| crystal | space group | system | theory | result |
|---|---|---|---|---|
| NaAsTeO5 | P-1 | - | r2SCAN meta-GGA | convex hull distance ΔE_hull 0.0 meV/atom; cohesive energy E_c 3.99 eV/atom; volumetric mass density 4.39 g/cm³; ΔE_f with SOC -1.434 eV/atom |
| Ni3Al2Si | Cmmm | - | r2SCAN meta-GGA | average Bader charge of Ni -1.11 e; average Bader charge of Al 1.82 e; average Bader charge of Si -0.29 e |
| SrAg2Al5 | Immm | - | r2SCAN meta-GGA | average interband ε₂ between 800 and 2500 nm 24 |
| AgAuBi | F-43m, no. 216 | - | r2SCAN meta-GGA | free-carrier plasma energy without interband screening 5.84 eV; energy of the lowest-lying plasmon 1.65 eV; extent of the optically clear region above the plasmon energy 0.00 eV; solar energy absorption of an opaque layer 40 %; visible light transmittance of a 10 nm film 20 %; average interband ε₂ between 800 and 2500 nm 19 |
| Lu4Zr3O12 | P1, no. 1 | - | r2SCAN meta-GGA | average volume per atom 12.7 Å3/atom |
| Ca3AgBi2 | Pnma, no. 62 | - | r2SCAN+rVV10 | nearest-neighbour bond length d(Ag–Bi) 2.84 Å; nearest-neighbour bond length d(Ca–Ag) 3.09 Å; nearest-neighbour bond length d(Ca–Bi) 3.17 Å |
| C16H12O5 | P-1, no. 2 | - | r2SCAN+rVV10 | average Bader charge of C 0.28 e; average Bader charge of H 0.12 e; average Bader charge of O -1.18 e |
| CaRh3ZnGa | P-6m2, no. 187 | - | r2SCAN meta-GGA | nearest-neighbour bond length d(Rh–Zn) 2.50 Å; nearest-neighbour bond length d(Rh–Ga) 2.51 Å; nearest-neighbour bond length d(Ca–Zn) 3.18 Å |
| Cs2HgSnCl6 | Fm-3m | - | r2SCAN+rVV10 | convex hull distance ΔE_hull 88 meV/atom; cohesive energy E_c 2.97 eV/atom; volumetric mass density 4.23 g/cm³; ΔE_f with SOC -1.599 eV/atom |
| Tl2AgIrCl6 | Fm-3m | 193Ir Mössbauer spectrum | r2SCAN+rVV10 | Ir IS vs. Ir metal -2.07 mm/s; electric quadrupole splitting at the iridium nucleus 0.00 mm/s |
| YAg6Sn6 | Immm | - | r2SCAN meta-GGA | mean Y Bader volume 18.4 Å³; mean Ag Bader volume 19.3 Å³; mean Sn Bader volume 25.4 Å³ |
| CuAgAuZn2 | Cmcm | - | r2SCAN meta-GGA | nearest-neighbour bond length d(Cu–Zn) 2.65 Å; nearest-neighbour bond length d(Au–Zn) 2.67 Å; nearest-neighbour bond length d(Ag–Zn) 2.74 Å |
| Cr2S3 | P-3, no. 147 | - | r2SCAN meta-GGA | effective mass of electrons 0.80 m0 |
| Hf2TiZn | P4/mmm, no. 123 | - | r2SCAN meta-GGA | Fermi-level density of states 0.86 per eV per atom |
| Ag3TeSe3Cl | R3m | - | r2SCAN+rVV10 | centroid of the occupied Se 4p PDOS (E_VBM = 0) -3.12 eV; number of electrons in occupied 3p states per Cl atom 5.7; centroid of the occupied Cl 3p PDOS (E_VBM = 0) -2.91 eV |
| Cs3Li2SnI9 | P-3m1, no. 164 | - | r2SCAN+rVV10 | mean Cs Bader volume 41.9 Å³; mean Li Bader volume 4.1 Å³; mean Sn Bader volume 17.9 Å³; mean I Bader volume 51.6 Å³ |